## BaCaCu2Si2 in P-3m1
r2SCAN results
volume: 22.5 Å³/atom

## Co2MnSb in Fm-3m, constrained to the Co2MnGa lattice
r2SCAN results
density of states within about 0.2 eV of the Fermi level: 0.161 states/eV per atom
mean Fermi velocity: 9.482 10⁵ m/s
spin polarisation near the Fermi level: 100 %
largest spin moment on one atom: 3.497 μB

## AgBiW2O8 in P-1
PET-MAD-S 1.6+D3(BJ) (machine-learned potential) results
remark: without LO-TO splitting
highest zone-center phonon: 857 cm-1

## LaCa4Mg in P4/mmm
SevenNet-0 (machine-learned potential) results
bulk modulus: 19 GPa

## SrCu2Sn2 in C2/m, +2% uniaxial deformation along [001], cell otherwise fixed
r2SCAN results
remark: without LO-TO splitting
highest zone-center phonon: 195 cm-1

## Mg3CdO4 in P3m1
SevenNet-l3i5+D3(BJ) (machine-learned potential) results
remark: without LO-TO splitting
highest zone-center phonon: 623 cm-1

## Ti4Ta4SiGe3 in Amm2, (100) biaxial strain, ε = -1.2%
MACE-MPA-0 (machine-learned potential) results
volume: 16.8 Å³/atom

## PdPtS2 in I4122
mBJ results
electron effective mass: 0.90 m_e